First-principles data

LAK on r2SCAN geometries run on amorphous gallium zinc oxide with an atomic Ga:Zn ratio of 2:1, Zn atom (neighbours O at 2.04, 2.06, 2.09, 2.16 and 2.19 Å; nearest metal Ga at 2.93 Å; 5.68 Å from the defect) at an O vacancy holding one H (charge 0; as H on metal; the missing O was bonded to 2 Ga and 1 Zn; nearest metals Ga at 1.8 Å, Ga at 2.0 Å, Zn at 2.4 Å, Ga at 3.6 Å and Ga at 3.6 Å) (remark: not checked against measurements; a learned potential made the glass; it may ionize in a larger cell; the isotropic part lacks core polarization; this form is never the stable one in HSE06) finished: contact hyperfine coupling to the Zn-67 nucleus = 35.9 MHz, ⁶⁷Zn hyperfine tensor eigenvalue closest to zero = 34.8 MHz, intermediate-magnitude principal value of the ⁶⁷Zn hyperfine tensor = 35.3 MHz, ⁶⁷Zn hyperfine coupling Azz (largest-magnitude principal value) = 37.6 MHz